We ran PBE0-D3(BJ) on the gas-phase reaction TeEt2 + H2O → TeEt(OH) + C2H6 (remark: not checked against measurements; the barrier from the reactants' complex may be much higher) and found that its activation enthalpy at 298 K (one step, from separated reactants) is 248.4 kJ/mol and its activation entropy at 298 K and 1 bar (one step, from separated reactants) is -147 J/(mol K).
We ran harmonic transition-state theory on rev-vdW-DF2 on the reaction MoCl5* → MoCl4* + Cl* on Mo(110) precovered with 10.7 O per nm² (1.12 nm² cell) (remark: this method missed its lab check on clean surfaces' barriers; the layer rearranges into a higher form than its reference, and a lower one may exist; it may split as it lands; the layer has a lower arrangement that the search missed; further bonds break past the saddle) and found that its log10 of the forward rate constant in s⁻¹ (200 °C) is 6.3, its log10 of the forward rate constant in s⁻¹ (300 °C) is 7.5 and its log10 of the forward rate constant in s⁻¹ (400 °C) is 8.3.
We ran HSE06 on r²SCAN geometries on Si on Ge's site at the 30° Shockley partial in Ge (space group Fd-3m) (Burgers vector 1/6⟨112⟩, line along ⟨110⟩, glide plane (111), core structure: glide set, with its core atoms paired along the line, one defect per 16.1 Å of line) (remark: not checked against measurements; an electronic state is unsure) and found that its most stable charge state (at the core, Fermi level at mid-gap) is 0.00 e and its most stable charge state (in the bulk, Fermi level at mid-gap) is 0.00 e.
When a fluorine interstitial defect adjacent to a fluorine interstitial defect in IGZO (InGaZnO$_4$) (space group #10) (Ga and Zn ordered in rows, charge -1, spin 1/2, about Cs symmetry, nucleus: In with 6 O at 2.15 to 2.24 Å, 4.58 Å from the atom with the most spin, mean of 2 alike) is calculated with DD-PBE0 on HSE06 geometries (remark: this charge is never the stable one; the isotropic part lacks core polarization), the isotropic ¹¹⁵In hyperfine coupling a is -10.7 MHz and the axial ¹¹⁵In hyperfine coupling b (A∥ = a + 2b) is 1.76 MHz.
We ran HSE06 on r²SCAN geometries on the I$_1$ stacking fault on (0001) in gallium nitride (GaN) (space group #186) (under 3% tensile strain along the plane's normal, counting the work against that constant stress, repeated every 51 Å) (remark: not checked against measurements) and found that its calculated band gap narrowing is 0.018 eV, its valence band edge relative to the perfect crystal's is 0.008 eV, its conduction band edge relative to the perfect crystal's is -0.011 eV and its calculated band gap without the fault is 2.864 eV.
When an Al atom (bonded to 4 O at 1.76 to 1.91 Å and 1 F at 2.02 Å; bonded to the added F; 2.0 Å into the amorphous Al2O3 from the interface) at an O vacancy with added F (charge +1; 0.3 Å into the amorphous Al2O3 from the interface) in a stack of amorphous Al2O3 on amorphous SiO2 is calculated with PBEsol ΔSCF on HSE06 geometries (remark: atoms' shifts narrowly missed their lab check; one small model of the interface; includes a wider rearrangement of the stack; the frozen core made Al's shifts 12% off in test molecules), the core-level Al 2p binding-energy shift (relative to the mean line inside the amorphous Al2O3 without the defect) is 0.93 eV, the initial-state part of the Al 2p shift (relative to the mean line inside the amorphous Al2O3 without the defect) is 0.85 eV and the final-state (screening) part of the Al 2p shift (relative to the mean line inside the amorphous Al2O3 without the defect) is 0.08 eV.
When boron on the silicon site adjacent to chlorine on the carbon site in 4H-silicon carbide (4H polytype, charge +2, Cs symmetry) is calculated with PBEsol at r²SCAN's lattice, the mean distance from B to 3 C neighbours (for the defect's B) is 1.639 Å.
When t-phase ZrO$_2$ (space group P42/nmc) (clamped to the polar phase's (001) plane at -3% biaxial strain, in its own lowest orientation) is calculated with r²SCAN (remark: not checked against measurements), the mean optical permittivity is 5.07.
When the gas-phase dissociative electron attachment e⁻ + acnac → CH3C(O)CHC(CH3)NCH2 + H⁻ (parent molecule: the neutral radical of the 4-methylamino-3-penten-2-onato ligand) is calculated with ωB97M-V//ωB97X-D3(BJ) (remark: not checked against measurements), the thermochemical threshold energy at 0 K is 1.17 eV.
When a free-standing 0.45 nm diameter [10-10] nanowire of NbSi2 (space group P6222) (9 atoms per repeat, as Nb3Si6) is calculated with r²SCAN, the share of the bulk's bonds lost in the ideal cut (bonds of up to 3.14 Å) is 53 % and the share of undercoordinated atoms in the ideal cut is 100 %.
We ran harmonic transition-state theory on rev-vdW-DF2 on the reaction Ta(NH2)F* → TaF* + NH2* on N-terminated ε-TaN(10-11) (remark: this method missed its lab check on barriers) and found that its log10 of the forward rate constant in s⁻¹ (200 °C) is 5.8, its log10 of the forward rate constant in s⁻¹ (300 °C) is 7.1, its log10 of the forward rate constant in s⁻¹ (400 °C) is 7.9 and its log10 of the backward rate constant in s⁻¹ (300 °C, per site at unit coverages) is 6.5.
We ran ωB97M-V//ωB97X-D3(BJ) on rearranged CHClBrI⁺ → CHClI⁺ + Br (gas phase) (remark: not checked against measurements) and found that its dissociation energy at 0 K is 0.88 eV.
When a random distribution of Ru on the Al sublattice of ruthenium aluminide (RuAl) (space group #221) (6.1 per 100 lattice sites, or 12% of the Al sites) is calculated with GGA-PBEsol, the root-mean-square displacement of the atoms from their lattice sites is 0.06 Å and the largest principal strain against the perfect crystal at equal volume (in any cell, uncertain by up to 2 points) is 0.5 %.
We ran scalar-relativistic LDA on the Ba–Ta pair (neutral atoms, isolated) (lowest electronic state found, relative to the separate atoms) (remark: not checked against measurements) and found that its interaction energy (0.4 Å apart) is 8580.1 eV, its interaction energy (0.45 Å apart) is 5924.2 eV, its interaction energy (0.5 Å apart) is 4234.1 eV, its interaction energy (0.6 Å apart) is 2315.7 eV, its interaction energy (0.7 Å apart) is 1322.8 eV and its interaction energy (0.8 Å apart) is 783.1 eV.
When interstitial O in amorphous In-Ga-Zn oxide (In:Ga:Zn = 2:3:1) (at a site where it rests at charge 0 as a peroxide ion, with O bonded to Ga at 1.93 Å, Ga at 1.96 Å, and O bonded to Ga at 2.00 Å, Ga at 2.07 Å) is calculated with HSE06 (remark: a learned potential made the glass; not checked against measurements, and a related check on crystals missed; one site in one model; includes a lasting rearrangement of the glass), the transition level above valence band (0/-2) is 1.82 eV.
When GaN (wurtzite), Gd content 8.33% of cation sites ((0001) film at +2% biaxial strain, one quasi-random Ga44Gd4N48 cell, single domain) is calculated with r²SCAN+rVV10 (remark: not checked against measurements), the piezoelectric constant e33 is 1.34 C/m², the piezoelectric constant e31 is -0.32 C/m², the piezoelectric constant e15 is -0.20 C/m² and the piezoelectric constant e31,f of a clamped film is -0.75 C/m².
When pseudomorphic Os on Pd(111) is calculated with r²SCAN+rVV10, the biaxial misfit strain (positive if stretched) (against its own hcp (0001)) is 0.7 %.
When wurtzite Al$_{0.67}$Sc$_{0.33}$N co-doped with 4.17% C and 4.17% O on the anion sublattice (stress-free, one quasi-random Al32Sc16C2N44O2 cell) is calculated with LDA, the static permittivity perpendicular to c (at fixed strain) is 9.97 and the static permittivity along c (at fixed strain) is 15.05.
When H_i defect in amorphous In-Ga oxide, cation ratio In:Ga = 1:1 (180-atom sample no. 6) is calculated with r²SCAN + transition-state theory (remark: a learned potential made the glass; the activation energy is too high, to judge by measurements), the activation energy of the defect's diffusivity (charge +1, 100 to 400 °C) is 1.40 eV and the log10 of the diffusivity's Arrhenius prefactor in cm²/s (charge +1, 100 to 400 °C) is -0.9.
We ran harmonic transition-state theory on optB88-vdW//rev-vdW-DF2 on the reaction Ir(EtCp)(chd)* → Ir(cyclo[CH2CHCHCHCHCH])(EtCp)* + H* on Ir(111) precovered with 7.4 O per nm² (1.61 nm² cell, chd: 1,3-cyclohexadiene) (remark: the same calculation in rev-vdW-DF2 missed its lab check on clean surfaces' barriers; any barrier to entering the layer is left out; may be too fast, as any rise to the separated fragments isn't counted) and found that its log10 of the reaction probability per collision from the gas (300 °C, if the layer doesn't block it) is 0.0.
We ran DD-r²SCAN on copper on the hafnium site in monoclinic hafnium oxide (net spin 2 μB at charge -1 and 1 μB at charge -2, in a metastable form at charge -1) and found that its mass-weighted displacement ΔQ between the charge states (-1/-2) is 3.53 amu^½ Å and its largest displacement of an atom between the charge states (-1/-2) is 0.18 Å.
When the reaction cyclo[C(CH2CH3)(Si)CHCHCHCH]* → (EtCp)* + Si* on Ni-terminated δ-Ni2Si(100) (axes b < a < c) is calculated with harmonic transition-state theory on RPBE//rev-vdW-DF2 (remark: the surface itself rearranges), the log10 of the backward rate constant in s⁻¹ (300 °C, per site at unit coverages) is 7.1.
When the reaction O-H* + Hf(MeCp)2Me2 → O-Hf(MeCp)2Me* + CH4 (Hf(MeCp)2Me2 = dimethylbis(methylcyclopentadienyl)hafnium) on amorphous Al$_2$O$_3$ with 7.2×10¹⁴ OH/cm² (2.22 nm² cell) is calculated with HSE06-D3(BJ)//r²SCAN+rVV10 (remark: r2SCAN+rVV10 missed its lab check on barriers; includes a surface proton's move; one patch of a glass that a learned potential made; the slab has a lower form), the activation barrier (from the adsorbed state) is 0.40 eV.
When the aqueous cleavage of the Si-N bond of SiH(NH2)2-NHSiH3 (a cluster model of hydrogen-rich nitride or polysilazane) by F⁻ (3 further explicit waters, etchant at 1 mol/L, associative path) is calculated with ωB97M-V/SMD//B3LYP-D4 (remark: this method missed its lab check), the Gibbs energy of the reactant complex relative to the separated reactants (25 °C) is 26.9 kJ/mol, the Gibbs energy of the first transition state relative to the separated reactants (Si-F forms, 25 °C) is 50.5 kJ/mol, the Gibbs energy of the first intermediate relative to the separated reactants (adduct, 25 °C) is 35.2 kJ/mol, the Gibbs energy of the second transition state relative to the separated reactants (H transfer, 25 °C) is 66.4 kJ/mol, the Gibbs energy of the second intermediate relative to the separated reactants (adduct, 25 °C) is 64.7 kJ/mol and the Gibbs energy of the third transition state relative to the separated reactants (Si-N breaks, 25 °C) is 69.1 kJ/mol.